compound	system	method	remark	work function of the bare surface [eV]
bare Au(111)	ordered monolayer of the alcohol C12H26O (R-OH → RO* + ½ H2, R = dodecyl), 3.92 molecules per nm², 2 per cell	optB88-vdW on rev-vdW-DF2 geometries	not checked against measurements; noisy by about 0.05 eV; without the herringbone reconstruction	5.51